First-principles data

Q: What does r2SCAN meta-GGA give for LaYIr2Ga2 in P-3m1, #164?
A: The formation energy is -0.86 eV per atom.

Task: estimate the r2SCAN meta-GGA result for SrAg(HF2)F4 in P-1, #2.
Answer: formation energy -2.33 eV per atom

Task: estimate the r²SCAN+rVV10 result for C18H14Br4N2O6 in P-1, #2.
Answer: formation energy -0.29 eV per atom

Task: estimate the r²SCAN+U+rVV10 result for KBaFe2Br8 in P1, #1.
Answer: formation energy -1.34 eV per atom

Q: What does r2SCAN meta-GGA give for Hf2IrPd in Fm-3m, #225?
A: The formation energy is -0.83 eV per atom.

Q: What does r²SCAN+rVV10 give for PbH2F6 in C2/c, #15?
A: The formation energy is -1.87 eV per atom.

Task: estimate the r2SCAN meta-GGA result for Sr2Pt2ZnAl in Ibam, #72.
Answer: formation energy -0.85 eV per atom

Q: What does r2SCAN meta-GGA give for Ba2ReH7 in Fmm2, #42?
A: The formation energy is -0.51 eV per atom.

Task: estimate the r²SCAN+rVV10 result for C4H12Si in Pnma.
Answer: formation energy -0.23 eV per atom

Q: What does r²SCAN+U give for Li2MnIrO6 in C2, #5?
A: The formation energy is -1.57 eV per atom.

Task: estimate the r²SCAN+rVV10 result for In2USnCl8 in P-1, #2.
Answer: formation energy -1.52 eV per atom

Q: What does r2SCAN meta-GGA give for KPb2OsO6 in P21/c, #14?
A: The formation energy is -1.32 eV per atom.

Task: estimate the r2SCAN meta-GGA result for EuAlF6 in Fm-3m.
Answer: formation energy -3.87 eV per atom

Task: estimate the r2SCAN meta-GGA result for La8PdIn2 in Immm, #71.
Answer: formation energy -0.39 eV per atom

Q: What does r2SCAN meta-GGA give for Zr2PdZn6 in P-3m1, #164?
A: The formation energy is -0.33 eV per atom.

Q: What does r²SCAN+rVV10 give for Ta2MoTe6 in C2/m, #12?
A: The formation energy is -0.37 eV per atom.

Q: What does r2SCAN meta-GGA give for Ru2Al9 in P21/c, #14?
A: The formation energy is -0.38 eV per atom.

Task: estimate the r2SCAN meta-GGA result for Nb6RhSn in Pm-3, #200.
Answer: formation energy -0.22 eV per atom

Task: estimate the r²SCAN+rVV10 result for C16H10Se4 in P21/c, #14.
Answer: formation energy 0.12 eV per atom

Task: estimate the r2SCAN meta-GGA result for KBe2AlF8 in R-3m, #166.
Answer: formation energy -3.54 eV per atom

Task: estimate the r2SCAN meta-GGA result for La2CuAu3 in Fmmm.
Answer: formation energy -0.75 eV per atom

Q: What does r²SCAN+rVV10 give for AgB2AsO6 in C2/c, #15?
A: The formation energy is -1.71 eV per atom.

Task: estimate the r2SCAN meta-GGA result for Li2PmYS4 in P2/m, #10.
Answer: formation energy -2.09 eV per atom

Task: estimate the r2SCAN meta-GGA result for CeRuGeSi in P21/m, #11.
Answer: formation energy -0.88 eV per atom